formula, symmetry, case, theory, remark, result
HfZr2CN2, P3m1, "V substituting for Zr (next to 6 N), 1 in 8", DFT-PBEsol, "doubtful: the run may have ended in a false, metastable or unconverged electronic or spin state", density of states within about 0.4 eV of the Fermi energy 0.333 states/eV per atom; total magnetic moment per cell 0.000 μB; largest local spin magnetic moment μ_spin 0.000 μB
trigonal HfZrS3Te, "P3m1, No. 156", "vanadium replacing hafnium, 1 of 4 replaced", r²SCAN+D3(BJ), doubtful, density of states within about 0.4 eV of the Fermi energy 0.330 states/eV per atom
GaLuIn2O6, R3, -, PBE+D3, -, enthalpy of mixing ΔH_mix from the R3 end members GaIn3O6 and GaLu3O6 0.407 meV/atom
monoclinic Ge2Si7C3, "Cm, No. 8", "neutral point defect Ge_C (site 1 of 3), supercell of 36 atoms", DFT-r2SCAN, -, maximum host-atom displacement 0.388 Å